First-principles data

La2ScAlO6 in P4/mmm
functional: DFT (r2SCAN)
remark: doubtful: it includes the strain energy of another functional's geometry
enthalpy of formation: -3.6 eV atom⁻¹